Calculated properties

Within HSE06 ΔSCF on r2SCAN geometries, an O atom (of a hydroxyl; neighbours In at 2.11 Å (which has 5 O), In at 2.25 Å (4 O), In at 2.46 Å (5 O); H at 1.027 Å; 1.03 Å from the defect) at interstitial H (charge -1; as a hydroxyl; nearest metals In at 2.5 Å, In at 2.7 Å, In at 2.8 Å, In at 2.9 Å and In at 2.9 Å) in non-crystalline In₂O₃ (remark: a learned potential made the glass; it may ionize in a larger cell; metals trap two of the electrons, and in HSE06 such forms are almost never as stable as charge +1; includes a lasting rearrangement of the glass; without the cell's charged background, about 0.2 eV higher per unit of positive charge) is found to have a core-electron binding energy shift ΔCEBE of O 1s from the O mean in the defect-free film of 0.56 eV.

Within LAK ΔSCF on r2SCAN geometries, an O atom (neighbours Ga at 1.86 Å (which has 4 O), Ga at 1.87 Å (4 O), In at 2.10 Å (4 O)) in amorphous In-Ga oxide (In:Ga = 1:2) (defect-free, quenched sample 7) (remark: not checked against measurements; a learned potential made the glass) is found to have a core-electron binding energy shift ΔCEBE of O 1s from the O mean in the defect-free film of 0.06 eV.

Within r2SCAN ΔSCF, an O atom (of a hydroxyl; neighbours Ga at 1.91 Å (which has 5 O), Zn at 1.93 Å (4 O); H at 0.984 Å; 0.98 Å from the defect) at interstitial H (charge +1; as a hydroxyl; nearest metals Ga at 2.4 Å, Ga at 2.5 Å, Zn at 2.5 Å, Ga at 2.6 Å and Ga at 3.4 Å) in amorphous ternary oxide containing gallium and zinc in a mole ratio of 2 to 1 (remark: a learned potential made the glass; includes a lasting rearrangement of the glass; without the cell's charged background, about 0.2 eV higher per unit of positive charge) is found to have a core-electron binding energy shift ΔCEBE of O 1s from the O mean in the defect-free film of 0.48 eV.

An O atom (in C6MoO5; bonded to C, and to Ti of the surface) of reacted Mo(CO)6 (split into C6MoO5 (on Si and Ti) and O (on Si and Ti)) on clean C54-TiSi₂(001) (surface concentration Γ = 0.64 nm⁻²) was studied in PBEsol ΔSCF on r2SCAN+rVV10 geometries (remark: not checked against measurements; the thin slab distorts; the surface is metastable, as it has a lower form; other products may be lower), where its O 1s XPS chemical shift (work function of the adsorbate-free surface added) from O bound to C in gas-phase molybdenum hexacarbonyl equals -2.80 eV.

Within LAK ΔSCF on r2SCAN geometries, an O atom (neighbours Ga at 1.84 Å (which has 4 O), In at 2.13 Å (5 O), In at 2.18 Å (6 O); 2.51 Å from the defect) at an O vacancy (charge 0; the missing O was bonded to 1 In and 2 Ga; nearest metals Ga at 1.5 Å, Ga at 1.7 Å, In at 2.2 Å, Ga at 3.5 Å and Ga at 3.6 Å) in amorphous ternary oxide containing indium and gallium in a mole ratio of 1 to 5 (remark: not checked against measurements; a learned potential made the glass) is found to have a core-electron binding energy shift ΔCEBE of O 1s from the O mean in the defect-free film of -0.06 eV.

An added O atom (bonded to 2 Hf at 1.95 to 2.03 Å and 1 Ti at 2.01 Å; 1.9 Å into the amorphous HfO2 from the electrode's outer plane) at interstitial O (1.9 Å into the amorphous HfO2 from the electrode's outer plane) in a stack of metal-insulator-metal stack (amorphous HfO₂, TiN(001) electrodes) was studied in r2SCAN ΔSCF (remark: atoms' shifts narrowly missed their lab check; one small model of the interface; the stack has a lower, rebuilt form; includes a wider rearrangement of the stack; atoms move off their sites; the shift's zero is unsure by a few tenths of an eV), where its EB(O 1s) − ⟨EB⟩(O 1s in defect-free amorphous HfO₂, 3–5.5 Å from the metal) equals -0.54 eV.

An O atom (bonded to 3 W at 2.01 to 2.19 Å; 3.2 Å from the defect's centre; 1.1 Å outside the electrode's outer plane) at La on Hf's site (2.7 Å into the monoclinic HfO2(010) from the electrode's outer plane) in a stack of monoclinic HfO2(010) between W(110) electrodes with 5.6 more O per nm² was studied in PBEsol ΔSCF on r2SCAN geometries (remark: atoms' shifts narrowly missed their lab check; one small model of the interface; includes a wider rearrangement of the stack; atoms move off their sites), where its O 1s CLS vs. the same atom with the defect absent equals 0.24 eV, its initial-state part of the defect-induced O 1s BE shift (same atom, with vs. without the defect) equals 0.82 eV and its final-state contribution to the O 1s core-level shift relative to the same atom without the defect equals -0.58 eV.

Within HSE06 ΔSCF on r2SCAN geometries, an O atom (neighbours Ga at 1.82 Å (which has 5 O), Ga at 1.92 Å (5 O), Ga at 1.98 Å (5 O); 2.2 Å from the defect) at an O vacancy (charge 0; the missing O was bonded to 3 Ga; nearest metals Ga at 1.4 Å, Ga at 1.5 Å, Ga at 2.8 Å, Ga at 3.2 Å and Ga at 3.3 Å) in amorphous Ga2O3 (remark: not checked against measurements; a learned potential made the glass) is found to have a core-electron binding energy shift ΔCEBE of O 1s from the O mean in the defect-free film of 0.41 eV.

Within PBEsol ΔSCF on r2SCAN+rVV10 geometries, an O atom (in C5H15N2O3Sn; bonded to 2 O) of the adsorbed product of the step O-SnMe(NMe2)2* + O3 → O-Sn(NMe2)2(OOOMe)* (earlier: SnMe(NMe2)3 binds at O-H and loses NMe2 as HNMe2) on low-cristobalite SiO₂ (101) facet terminated by single silanols at 4.9/nm² (surface concentration Γ = 0.61 nm⁻²) (remark: not checked against measurements; the product may have lower forms; less sure, as electrons probably drifted into a level that the hole pulls down) is found to have an O 1s BE shift relative to gas-phase O₃, O bonded to 2 O of -6.58 eV.

Within HSE06 ΔSCF on r2SCAN geometries, an O atom (neighbours Ga at 1.80 Å (which has 4 O), Ga at 1.86 Å (6 O), Ga at 2.33 Å (5 O); 3.69 Å from the defect) at an O vacancy (charge 0; the missing O was bonded to 3 Ga; nearest metals Ga at 1.3 Å, Ga at 1.4 Å, Ga at 3.0 Å, Ga at 3.2 Å and Ga at 3.5 Å) in amorphous ternary oxide containing gallium and zinc in a mole ratio of 5 to 1 (remark: not checked against measurements; a learned potential made the glass; includes a lasting rearrangement of the glass) is found to have a core-electron binding energy shift ΔCEBE of O 1s from the O mean in the defect-free film of -1.13 eV.

An O atom (in C12H10Co2O6; bonded to C; one of 5 alike) of reacted dicobalt hexacarbonyl tert-butylacetylene (rearranged) on surface-hydroxylated m-ZrO₂(1̄11) (4.5 OH_br/nm²) (surface concentration Γ = 0.75 nm⁻²) was studied in HSE06 ΔSCF on r2SCAN+rVV10 geometries (remark: not checked against measurements; other products may be lower; less sure, as electrons probably drifted into a level that the hole pulls down), where its core-level O 1s binding-energy shift (relative to O bonded to C in gaseous CCTBA) equals -0.70 eV.

Within r2SCAN ΔSCF on HSE06 geometries, an O atom (bonded to 2 Si at 1.62 Å with an angle of 123°; 4.8 Å from the defect's centre; 5.7 Å into the amorphous SiO2 from the interface) at an O vacancy (charge 0; 3.2 Å into the amorphous SiO2 from the interface) in a stack of amorphous SiO2 on amorphous InGaZnO4 (remark: atoms' shifts narrowly missed their lab check; one small model of the interface; includes this model's interface dipole) is found to have an O 1s CLS vs. mean BE inside defect-free a-InGaZnO₄ of 1.53 eV.

Within HSE06 ΔSCF, an O atom (bonded to 1 H at 0.97 Å and 2 Hf at 2.13 to 2.23 Å; bonded to the added H; 2.2 Å into the amorphous HfO2 from the interface) at interstitial H (charge +1; 1.3 Å into the amorphous HfO2 from the interface) in a stack of amorphous HfO₂ on an amorphous SiO₂ substrate (remark: atoms' shifts narrowly missed their lab check; one small model of the interface; includes a wider rearrangement of the stack) is found to have an O 1s CLS vs. the same atom with the defect absent of 2.15 eV.

An O atom (of a hydroxyl; neighbours Zn at 2.04 Å (which has 4 O), Ga at 2.15 Å (5 O), In at 2.31 Å (5 O); H at 0.967 Å; 0.97 Å from the defect) at interstitial H (charge -1; as a hydroxyl; nearest metals Zn at 2.5 Å, Zn at 2.6 Å, Ga at 2.7 Å, In at 2.7 Å and In at 2.8 Å) in amorphous In-Ga-Zn oxide (In:Ga:Zn = 5:1:6) was studied in HSE06 ΔSCF on r2SCAN geometries (remark: a learned potential made the glass; it may ionize in a larger cell; metals trap two of the electrons, and in HSE06 such forms are almost never as stable as charge +1; includes a lasting rearrangement of the glass; without the cell's charged background, about 0.2 eV higher per unit of positive charge), where its core-electron binding energy shift ΔCEBE of O 1s from the O mean in the defect-free film equals 1.56 eV.

Within PBEsol ΔSCF on HSE06 geometries, an O atom (bonded to 2 Si at 1.64 to 1.66 Å with an angle of 154°; 2.2 Å from the defect's centre; 0.5 Å into the amorphous SiO2 from the interface) at a regular Si-Si bond with added F (charge -1; 0.3 Å into the amorphous SiO2 from the interface) in a stack of Si(001) with an overlayer of SiO₂ (remark: atoms' shifts narrowly missed their lab check; one small model of the interface; the passivant doesn't stay bonded at the defect) is found to have an O 1s CLS vs. mean BE inside defect-free a-SiO₂ of -1.40 eV, an initial-state contribution to the O 1s core-level shift relative to the mean line position inside defect-free amorphous SiO₂ of -0.20 eV and an O 1s CLS, screening part (ref. mean line inside defect-free a-SiO₂) of -1.20 eV.

Within PBEsol ΔSCF on r2SCAN geometries, the Coᵢ defect in sapphire (aluminum oxide) (charge -1, atom: O with 3 Al at 1.84 to 1.90 Å and 1 Co at 1.85 Å, 1.9 Å from the defect) (remark: such values missed their lab check) is found to have an O 1s core-level shift (CLS) referenced to the ideal bulk crystal of -1.04 eV.